DFT results

HSE06 on r²SCAN geometries predicts that an O atom (bonded to 4 In; 3.64 Å from the defect) at interstitial H (charge -1; as a hydroxyl; nearest metals Zn at 2.6 Å, In at 2.6 Å, In at 2.7 Å, In at 2.8 Å and In at 2.8 Å) in amorphous In-Zn mixed oxide with a molar In-to-Zn ratio of 5:1 (remark: such values missed their lab check; a learned potential made the glass; it may ionize in a larger cell; metals trap two of the electrons, and in HSE06 such forms are almost never as stable as charge +1; includes a lasting rearrangement of the glass) has a quadrupole coupling C_Q of ¹⁷O of -1.29 MHz. r²SCAN+rVV10 predicts that the etch step (*Si)(*SiH)Si(OH)2 + H2O(g) + NH3(g) → (*Si)Si(OH)3 + *SiH2 + NH3(g) (H2O breaking the Si-Si chain bond, with NH3 as the proton's relay; once the site has reacted with 1 H2O) on Si(110) with a monolayer of H (one on each outermost Si atom) (1.25 nm² cell) (remark: this method missed its lab check on barriers; a higher saddle may lie on the way; other bonds change too; the saddle covers only a later part of the step) has an activation barrier (from an intermediate) of 1.61 eV and a transition-state energy (relative to the separated reactants) of 0.40 eV. HSE06 on r²SCAN geometries predicts that orthorhombic Pmc2₁ MgZnO2 with Mo at 2.6×10²¹ cm⁻³ on 12.5% of Zn sites (ordered alloy, periodic array of neutral dopants, at the undoped r2SCAN lattice, site symmetry m, no spin-orbit coupling) (remark: not checked against measurements; the host is distorted throughout the cell; another form is close in energy, and other methods may prefer it; the valence band edge is ill-defined) has a calculated mean energy of the second-lowest majority-spin impurity band in the gap (above the valence band edge) of 2.35 eV, a calculated bottom of the second-lowest majority-spin impurity band in the gap (above the valence band edge) of 2.07 eV, a calculated top of the second-lowest majority-spin impurity band in the gap (above the valence band edge) of 2.47 eV, a filling of the second-lowest majority-spin impurity band in the gap of 100 %, a share on Mo of the second-lowest majority-spin impurity band in the gap of 19 % and a share on Mo's neighbors of the second-lowest majority-spin impurity band in the gap of 5 %. ωB97M-V/SMD//B3LYP-D4 predicts that aqueous-phase Si–Cl bond breaking induced by the HF2⁻ ion in Si(SiH3)3–Cl (model cluster for halogen-etched silicon) (3 further explicit waters, etchant at 1 mol/L, associative path) (remark: this method missed its lab check; no saddle was found, so a constrained structure stands in for it) has an electronic energy of the second transition state relative to the separated reactants (Si-Cl breaks) of -81.0 kJ/mol. r²SCAN+rVV10//rev-vdW-DF2 gives cyclo[C(CH2CH)CHCHCHCH]* → cyclo[C(CH2C)CHCHCHCH]* + H* on Ir(100) (remark: not checked against measurements) a reaction energy (each species adsorbed separately) of -0.25 eV. r²SCAN+rVV10 predicts that the reaction O-H* + In(EtCp) → O-In* + EtCpH (first ligand exchange) on hydroxylated bixbyite In2O3(111), with 3.4 bridging OH per nm² (1.78 nm² cell) has a zero-point correction to the activation barrier (from the adsorbed state) of -0.10 eV, a zero-point correction to the transition-state energy (relative to the separated reactants) of -0.11 eV and a zero-point correction to the reaction energy (from the separated reactants to the separated products) of -0.01 eV. HSE06 on r²SCAN geometries predicts that an O atom (bonded to 3 In; 3.90 Å from the defect) at interstitial H (charge -1; as H on metal; nearest metals In at 1.8 Å, In at 2.1 Å, In at 3.1 Å, Ga at 3.3 Å and Ga at 3.3 Å) in amorphous In-Ga oxide (In:Ga = 1:1) (remark: such values missed their lab check; a learned potential made the glass; usually not the lowest form at this charge; includes a lasting rearrangement of the glass) has a quadrupole coupling C_Q of ¹⁷O of 4.34 MHz. HSE06 gives Al on Zr's site next to Si on Hf's site in HfZrO4 in Pc (polar orthorhombic phase, Hf and Zr in alternate (001) planes, charge 0, spin 1/2, about C1 symmetry, nucleus: O with 1 Si at 1.86 Å, 1 Hf at 2.10 Å and 1 Zr at 2.25 Å, 2.23 Å from the atom with the most spin) (remark: a lower, rearranged state exists) a principal ¹⁷O hyperfine value (smallest in size) of -9.58 MHz, a principal ¹⁷O hyperfine value (middle in size) of -10.3 MHz, a principal ¹⁷O hyperfine value (largest in size) of -129 MHz and a core-polarization part of the isotropic ¹⁷O hyperfine coupling of 33.6 MHz.